Simulation summary

Crystal	Symmetry	System	Method	Remark	Result
Pd5 Pt3 V4	C2	-	OFR2	-	electronic DOS in a window of about ±0.4 eV centered on the Fermi energy 0.792 states/eV per atom
Co6 W7	R3̄m	+2.4% biaxial strain parallel to (101̄0)	SOGGA	-	electronic DOS in a window of about ±0.4 eV centered on the Fermi energy 0.958 states/eV per atom
FeCo6Ga3	P21/m	-	r2SCAN	-	electronic DOS in a window of about ±0.4 eV centered on the Fermi energy 0.486 states/eV per atom; spin polarization near E_F -30.56 %; maximum local spin moment 3.057 μB
C8 Pb3 Si3	R3m	with the lattice vectors of Ge₃Si₃C₈	PBEsol	doubtful: the average over energy may be far from the value at the Fermi level itself, and can even change the other way	electronic DOS in a window of about ±0.4 eV centered on the Fermi energy 0.099 states/eV per atom
Mo2C	Pnma	-	optB86b-vdW	-	electronic DOS in a window of about ±0.4 eV centered on the Fermi energy 0.517 states/eV per atom
C1 Ge12 Sn3	P3m1	-	BLYP	-	electronic DOS in a window of about ±0.4 eV centered on the Fermi energy 0.159 states/eV per atom
Fe2 Ni1 Pd8	C2/m	-	TM	-	electronic DOS in a window of about ±0.4 eV centered on the Fermi energy 0.915 states/eV per atom; spin polarization near E_F -47.70 %; maximum local spin moment 3.268 μB
As1 Mn2 P1 Pt10	I4/mmm	NM calculation	rMS-RPBEl	-	electronic DOS in a window of about ±0.4 eV centered on the Fermi energy 1.087 states/eV per atom
Sr2NiTaO6	Fm-3m	no spin	PBEsol	-	electronic DOS in a window of about ±0.4 eV centered on the Fermi energy 0.293 states/eV per atom; total energy minus that of the run with ferromagnetic starting moments 112.5 meV per Ni atom
Cu4 Ge2 S3 Se3	Pm	-	LDA	-	electronic DOS in a window of about ±0.4 eV centered on the Fermi energy 0.614 states/eV per atom
Hf3 Ni4 Ti3 Zn2	I4mm	ordered, space group I4mm, 44% unlike pairs	PBEsol	-	electronic DOS in a window of about ±0.4 eV centered on the Fermi energy 1.107 states/eV per atom; energy difference ΔE with respect to the I4/mmm arrangement having 100% dissimilar-atom pairs -1.672 meV/atom
Co4 Ge6 Mn1	I4̄2m	-	PBEsol	-	electronic DOS in a window of about ±0.4 eV centered on the Fermi energy 0.425 states/eV per atom; spin polarization near E_F -17.46 %; G_VRH 75.24 GPa; VRH Young's modulus 193.3 GPa; elastic stiffness constant C11 266.2 GPa; elastic stiffness constant C12 79.88 GPa
C3 In6 N2	R3̄m	-	r2SCAN	-	electronic DOS in a window of about ±0.4 eV centered on the Fermi energy 0.097 states/eV per atom; G_VRH 52.61 GPa; VRH Young's modulus 136.7 GPa; elastic stiffness constant C11 196.6 GPa; elastic stiffness constant C12 99.42 GPa; elastic stiffness constant C13 62.69 GPa
Pt1 Se4 Ta1	C2/c	-	MS-B86bl	doubtful: the cell's symmetry or starting geometry may have kept it from a lower structure	electronic DOS in a window of about ±0.4 eV centered on the Fermi energy 0.462 states/eV per atom
Co3 Cr1 Sb4	P3̄m1	120° spin-spiral state	LDA	-	electronic DOS in a window of about ±0.4 eV centered on the Fermi energy 0.797 states/eV per atom; maximum local spin moment 2.349 μB; magnetic energy difference ΔE vs. the FM-start calculation 122.6 meV per Cr atom
Al4 As4 Ga3 N3	Imm2	under +6.75% shear between [010] and [001]	r2SCAN	-	electronic DOS in a window of about ±0.4 eV centered on the Fermi energy 0.098 states/eV per atom; total energy per atom referenced to zero strain 17.48 meV/atom; τ_shear 4.900 GPa